Computed values

compound	symmetry	system	functional	remark	net magnetic moment μ [μB per atom]
CoPtF6	R-3	(10-10)-oriented surface, 7.2 Å thick film	PBEsol	-	0.47
beta-RbCrCl3	-	-	HSE06	not the ground state	0.80
TiTaMnIr	F-43m	(110) surface, 6.5 Å film	rMS-RPBEl	doubtful	0.23
Sr2MnO3F	P4/nmm	-	r2SCAN	not the ground state	0.57